DFT results

| Crystal | Symmetry | Method | Cell volume per atom [Å³/atom] |
|---|---|---|---|
| La2Mg3SiP6 | Pnma | r2SCAN | 21.1 |
| antiperovskite Fe₃NiN | - | r2SCAN | 10.7 |